Simulation summary

adsorbed TaCl5 on the clean p(2×2)-reconstructed Si0.5Ge0.5(100) surface with buckled dimers, intact molecule, surface coverage 0.82 nm^-2 by HSE06-D3//r2SCAN+rVV10 (remark: the same calculation in r2SCAN+rVV10 missed its lab check; partly dissociated, with a bond stretched by over 18%; one random arrangement of the alloy) => binding energy to the surface (negative if bound) -2.30 eV
HBr adsorbed on 4H-SiC(000-1), with one H on each top C atom, coverage 1.02 per nm², intact by ωB97M-V//r2SCAN+rVV10 (remark: not checked against measurements) => binding energy to the surface (negative if bound) -0.19 eV
N2H4* on tmm-precovered Ru(0001) (2.9 tmm/nm²), 1.02 nm² cell, tmm: trimethylenemethane by RPBE//rev-vdW-DF2 (remark: the same calculation in rev-vdW-DF2 missed its lab check on clean surfaces) => ΔE_ads (negative for stable adsorption) 0.78 eV, change in adsorbate binding energy from the clean surface (positive = weakened, negative = strengthened) 1.57 eV
C2H2 adsorbed on Rh(100) by rev-vdW-DF2 (remark: this method missed its lab check) => ΔE_ads (negative for stable adsorption) -3.34 eV, reaction energy of formation from gaseous CH4 and gaseous H2 1.16 eV
adsorbed MoO2Cl2 on Mo(110) with preadsorbed CO at 7.1 per nm², slab area 1.12 × 10⁻¹⁴ cm² per cell by optB88-vdW//rev-vdW-DF2 (remark: the same calculation in rev-vdW-DF2 missed its lab check on clean surfaces; it may split as it lands) => ΔE_ads (negative for stable adsorption) -3.86 eV, change in adsorbate binding energy from the clean surface (positive = weakened, negative = strengthened) 1.08 eV
Al(CH3)3 adsorbed on the Al-terminated Al3Ta(110) surface pre-covered by 5.7 I nm⁻², slab area 1.4 × 10⁻¹⁴ cm² per cell by r2SCAN+rVV10//rev-vdW-DF2 (remark: the same calculation in rev-vdW-DF2 missed its lab check on clean surfaces; the layer rearranges into a higher form than its reference, and a lower one may exist; it may split as it lands) => ΔE_ads (negative for stable adsorption) -0.78 eV
CH3 adsorbed on Al-terminated θ-CuAl2(001) precovered with 2.2 Me-amd per nm², 1.83 nm² cell, Me-amd: N,N'-dimethylacetamidinate by optB88-vdW//rev-vdW-DF2 (remark: the same calculation in rev-vdW-DF2 missed its lab check on clean surfaces; the layer has a lower arrangement that the search missed) => ΔE_ads (negative for stable adsorption) -2.42 eV
Ru(EtCp)2 adsorbed on Al/Ru-terminated RuAl(110) by optB88-vdW//rev-vdW-DF2 (remark: the same calculation in rev-vdW-DF2 missed its lab check) => ΔE_ads (negative for stable adsorption) -1.35 eV, E_f [reference phases: Ru(s), CH4(g), H2(g)] 12.76 eV
Cl adsorbed as a single atom on NiAl(110) with Al/Ni termination and 7.5 CH3 units per nm² preadsorbed, slab area 0.94 × 10⁻¹⁴ cm² per cell by rev-vdW-DF2 (remark: this method missed its lab check on clean surfaces; the layer has a lower arrangement that the search missed) => ΔE_ads (negative for stable adsorption) -3.72 eV, change in adsorbate binding energy from the clean surface (positive = weakened, negative = strengthened) -0.40 eV
HBr on the α-quartz SiO2(10-10) surface with a vicinal silanol density of 7.6 per nm², intact molecule, surface coverage 0.76 nm^-2 by RPBE-D3//r2SCAN+rVV10 (remark: the same calculation in r2SCAN+rVV10 missed its lab check) => binding energy to the surface (negative if bound) -0.27 eV
CF4 adsorbed on GaN(0001), with OH on three in four of the top Ga atoms and H2O on the rest, coverage 0.95 per nm², intact by HSE06-D3//r2SCAN+rVV10 (remark: not checked against measurements; the slab has an unscreened polarization field; the surface is metastable, as it has a lower form) => binding energy to the surface (negative if bound) -0.14 eV
NH3 on Ir(211) with 1.6 preadsorbed MeCp ligands per nm², slab area 1.82 × 10⁻¹⁴ cm² per cell by rev-vdW-DF2 (remark: this method missed its lab check on clean surfaces) => ΔE_ads (negative for stable adsorption) -1.18 eV
SiH3N(CH3)2 on CoSi(100) (Co/Si termination) precovered by N,N′-dimethylacetamidinate at 3.2 per nm², 1.56 nm² cell, Me-amd: N,N'-dimethylacetamidinate by r2SCAN+rVV10//rev-vdW-DF2 (remark: the same calculation in rev-vdW-DF2 missed its lab check on clean surfaces; it may split as it lands; the layer has a lower arrangement that the search missed; the slab's lower magnetic state isn't used) => ΔE_ads (negative for stable adsorption) -0.82 eV
Al(C2H5)3 adsorbed on Al-terminated γ-TiAl(110) precovered with 3.7 N(CH3)2 per nm², 1.37 nm² cell by RPBE//rev-vdW-DF2 (remark: the same calculation in rev-vdW-DF2 missed its lab check on clean surfaces; it may split as it lands) => ΔE_ads (negative for stable adsorption) 0.42 eV
HCOOH adsorbed on Si(111), with one Cl on each top Si atom, coverage 0.87 per nm², intact by r2SCAN+rVV10 (remark: not checked against measurements) => binding energy to the surface (negative if bound) -0.23 eV
Si(OEt)4 adsorbed on bare In0.5Ga0.5As(110), intact molecule, surface coverage 0.51 nm^-2 by RPBE-D3//r2SCAN+rVV10 (remark: the same calculation in r2SCAN+rVV10 missed its lab check; the alloy is an ordered stand-in) => binding energy to the surface (negative if bound) -0.98 eV
MeCpH adsorbed on Si-terminated HfSi(210) (axes b < c < a), MeCpH: 1-methylcyclopentadiene by optB88-vdW//rev-vdW-DF2 (remark: the same calculation in rev-vdW-DF2 missed its lab check) => ΔE_ads (negative for stable adsorption) -1.22 eV, reaction energy of formation from gaseous CH4 and gaseous H2 5.23 eV
SiH3(NMe2) adsorbed on amorphous Ta2O5 with 4.7 OH per nm², coverage 0.79 per nm², intact by HSE06-D3//r2SCAN+rVV10 (remark: not checked against measurements; one small patch, and a learned potential made the glass; the surface is metastable, as it has a lower form) => binding energy to the surface (negative if bound) -1.37 eV
InMe3 adsorbed on bare amorphous HfO2, coverage 0.84 per nm², intact by ωB97M-V//r2SCAN+rVV10 (remark: not checked against measurements; one small patch, and a learned potential made the glass; at best metastable, as a reacted form is lower in r2SCAN+rVV10) => binding energy to the surface (negative if bound) -1.88 eV
HfI4 adsorbed on the clean m-ZrO2(-111) surface, intact molecule, surface coverage 0.75 nm^-2 by r2SCAN+rVV10 (remark: not checked against measurements) => binding energy to the surface (negative if bound) -3.83 eV
Si2Cl6 on Si-terminated CoSi2(111) with 16.1 preadsorbed Si atoms per nm², slab area 1.12 × 10⁻¹⁴ cm² per cell by RPBE//rev-vdW-DF2 (remark: the same calculation in rev-vdW-DF2 missed its lab check on clean surfaces) => ΔE_ads (negative for stable adsorption) 0.40 eV, change in adsorbate binding energy from the clean surface (positive = weakened, negative = strengthened) 0.03 eV
SiCl4 adsorbed on Si-terminated MnP-type RhSi(011) (axes b < a < c) precovered with 3.8 CH2CHCH2 per nm², slab area 1.58 × 10⁻¹⁴ cm² per cell by RPBE//rev-vdW-DF2 (remark: the same calculation in rev-vdW-DF2 missed its lab check on clean surfaces; the layer rearranges into a lower form than its reference) => ΔE_ads (negative for stable adsorption) 0.20 eV, change in adsorbate binding energy from the clean surface (positive = weakened, negative = strengthened) -0.08 eV
MeOH adsorbed on bare zinc-blende ZnS(110), intact molecule, surface coverage 0.82 nm^-2 by RPBE-D3//r2SCAN+rVV10 (remark: the same calculation in r2SCAN+rVV10 missed its lab check) => binding energy to the surface (negative if bound) -0.81 eV
TaCl5 on Si-terminated TaSi2(10-12) with 11.8 preadsorbed Si atoms per nm², slab area 1.53 × 10⁻¹⁴ cm² per cell by optB88-vdW//rev-vdW-DF2 (remark: the same calculation in rev-vdW-DF2 missed its lab check on clean surfaces; a ligand has nearly left the adsorbed molecule) => ΔE_ads (negative for stable adsorption) -1.35 eV
adsorbed SiH3Cl on NiSi(111) (mixed Ni/Si termination, Cl precoverage 6.9 nm⁻²), slab area 1.16 × 10⁻¹⁴ cm² per cell by optB88-vdW//rev-vdW-DF2 (remark: the same calculation in rev-vdW-DF2 missed its lab check on clean surfaces) => ΔE_ads (negative for stable adsorption) -0.43 eV, change in adsorbate binding energy from the clean surface (positive = weakened, negative = strengthened) -0.02 eV
Hf(NMe2)4 adsorbed on hydroxylated MgO(111), with 13.1 bridging OH per nm², intact molecule, surface coverage 1.09 nm^-2 by RPBE-D3//r2SCAN+rVV10 (remark: not checked against measurements) => binding energy to the surface (negative if bound) -1.25 eV
Mo(CO)6 adsorption on clean P4_2/mnm SnO2(110), intact molecule, surface coverage 0.78 nm^-2 by HSE06-D3//r2SCAN+rVV10 (remark: not checked against measurements; depends on the slab's thickness) => binding energy to the surface (negative if bound) -1.16 eV
CoCp2 adsorbed on fluorinated anatase TiO2(101), with 5.2 terminal F and 5.2 bridging F per nm², intact molecule, surface coverage 0.86 nm^-2 by r2SCAN+rVV10 (remark: not checked against measurements; a self-trapped state could be lower; the gap nearly closes, so it's sensitive to the cell and method) => binding energy to the surface (negative if bound) -2.56 eV
Mo(C6H6)2 adsorbed on Mo/Si-terminated tetragonal MoSi2(110) by RPBE//rev-vdW-DF2 (remark: the same calculation in rev-vdW-DF2 missed its lab check) => ΔE_ads (negative for stable adsorption) 0.30 eV, E_f [reference phases: Mo(s), CH4(g), H2(g)] 16.13 eV
RuCp2 adsorbed on bare θ-TaN(0001), ending in Ta, intact molecule, surface coverage 1.12 nm^-2 by rev-vdW-DF2 (remark: the same calculation in r2SCAN+rVV10 missed its lab check; partly dissociated, with a bond stretched by over 18%; the surface is metastable, as it has a lower form) => binding energy to the surface (negative if bound) -5.09 eV
atomic I adsorbed on Si-terminated C54-TiSi2(111) precovered with 3.7 N(CH3)2 per nm², slab area 1.36 × 10⁻¹⁴ cm² per cell by RPBE//rev-vdW-DF2 (remark: the same calculation in rev-vdW-DF2 missed its lab check on clean surfaces) => ΔE_ads (negative for stable adsorption) -1.42 eV, change in adsorbate binding energy from the clean surface (positive = weakened, negative = strengthened) 0.55 eV
SF6 adsorbate on a fluorinated wurtzite-type ZnO(10-10) slab, 11.9 F atoms/nm², intact molecule, surface coverage 0.75 nm^-2 by HSE06-D3//r2SCAN+rVV10 (remark: not checked against measurements; the surface is metastable, as it has a lower form) => binding energy to the surface (negative if bound) -0.26 eV